monoclinic HfO2, Pd at the Hf position, charge +2, spin 1, about C1 symmetry, nucleus: Hf with 7 O at 2.02 to 2.29 Å, 2.29 Å from the atom with the most spin; DD-PBE0 on HSE06 geometries; net spin on the atom (in its Voronoi cell): -0.019 electrons
zinc-blende Si0.5Ge0.5, Ag at the Si position, an ordered alloy, charge +1, spin 1, about Cs symmetry, nucleus: Si with 4 Ge at 2.37 to 2.40 Å, 4.72 Å from the atom with the most spin, mean of 2 alike; PBEsol on HSE06 geometries; net spin on the atom (in its Voronoi cell): 0.036 electrons
tetragonal TiSrO3 [I4/mcm], Pd at the Ti position, charge -2, spin 1, about Ci symmetry, nucleus: Pd with 6 O at 2.12 Å, part of the defect and with the most spin; PBEsol on HSE06 geometries (remark: some of the distortion may be the host's own); net spin on the atom (in its Voronoi cell): 1.190 electrons
m-ZrO2, O self-interstitial complexed with Cl at the O position, charge -2, spin 1/2, on the O site with 3 Zr at a mean 2.09 Å, about C1 symmetry, nucleus: Zr with 7 O at 2.06 to 2.28 Å, 3.15 Å from the atom with the most spin; DD-PBE0 on HSE06 geometries; net spin on the atom (in its Voronoi cell): 0.154 electrons
c-Si, Be interstitial, charge +1, spin 1/2, about D3d symmetry, nucleus: Si with 1 Be at 2.30 Å and 4 Si at 2.35 to 2.43 Å, 2.3 Å from the atom with the most spin, mean of 6 alike; r²SCAN on HSE06 geometries; net spin on the atom (in its Voronoi cell): 0.023 electrons
ordered Hf0.5Zr0.5O2 [Pc], La at the Zr position complexed with F at the O position, polar orthorhombic phase, Hf and Zr in alternate (001) planes, charge -1, spin 1/2, on the O site with 1 Hf and 2 Zr at a mean 2.11 Å, about C1 symmetry, nucleus: Zr with 6 O at 2.11 to 2.42 Å and 1 F at 2.17 Å, with the most spin; HSE (remark: this charge is never the stable one); net spin on the atom (in its Voronoi cell): 0.479 electrons; net s spin on the atom (in its PAW sphere): 0.040 electrons; net p spin on the atom (in its PAW sphere): -0.001 electrons; net d spin on the atom (in its PAW sphere): 0.367 electrons; net f spin on the atom (in its PAW sphere): 0.001 electrons
hexagonal La2O3, Y at the La position complexed with N at the O position, charge 0, spin 1/2, on the O site with 6 La at a mean 2.73 Å, about Cs symmetry, nucleus: La with 6 O at 2.36 to 2.76 Å and 1 N at 2.77 Å, 2.77 Å from the atom with the most spin, mean of 2 alike; r²SCAN on HSE06 geometries; net spin on the atom (in its Voronoi cell): 0.009 electrons
bixbyite Y2O3, Co at the Y position, charge +2, spin 3, on the Y site with 6 O at a mean 2.28 Å, about C1 symmetry, nucleus: Co with 4 O at 1.83 to 1.85 Å, part of the defect and with the most spin; PBEsol on HSE06 geometries (remark: a lower, rearranged state exists); net spin on the atom (in its Voronoi cell): 3.080 electrons
4H-SiC, C-site vacancy complexed with Ga at the Si position, 4H polytype, charge 0, spin 1/2, on the hexagonal site of Si and the quasi-cubic site of C, about Cs symmetry, nucleus: Si with 3 C at 1.87 to 1.89 Å, with the most spin; PBEsol on HSE06 geometries; net spin on the atom (in its Voronoi cell): 0.326 electrons
rutile TiO2 [P42/mnm], Mo at the Ti position, charge +1, spin 1/2, about Cs symmetry, nucleus: Ti with 6 O at 1.91 to 2.02 Å, 2.99 Å from the atom with the most spin, mean of 2 alike; DD-PBE0 on HSE06 geometries (remark: its structure isn't quite that of the measured centre); net spin on the atom (in its Voronoi cell): 0.015 electrons
zinc-blende GaP [F-43m], Ga-site vacancy complexed with S at the P position, charge -1, spin 1/2, about Cs symmetry, nucleus: P with 3 Ga at 2.33 to 2.37 Å, with the most spin, mean of 2 alike; PBEsol on HSE06 geometries; net spin on the atom (in its Voronoi cell): 0.266 electrons
diamond-cubic Ge [Fd-3m], H interstitial complexed with a Ge vacancy, at the measured lattice, charge 0, spin 1/2, about Cs symmetry, nucleus: Ge with 4 Ge at 2.45 Å, 4.14 Å from the atom with the most spin; r²SCAN on HSE06 geometries (remark: probably depends on the cell's size; sensitive to the k-mesh); net spin on the atom (in its Voronoi cell): 0.032 electrons